Computed values

r²SCAN+rVV10 predicts that Ca₄CN₄ (space group Pnma) has a heat of formation of -1.02 eV per atom.
DFT-HSE06 gives AlGeTe (space group P3m1) a calculated E_g^dir of 1.39 eV and a calculated energy gap including spin-orbit interaction of 1.18 eV.
DFT-PBEsol predicts that Sm₂Pr₃Ge₃ (space group P6₃/mcm) has a density ρ of 7.20 g/cm³, a signed distance to the hull of all other phases (positive above) of 3 meV per atom and a N(E_F) of 1.04 per eV per atom.
DFT-r2SCAN predicts that AlGaAs₂ (space group Pmc2₁) has a volume of 22.8 Å³/atom.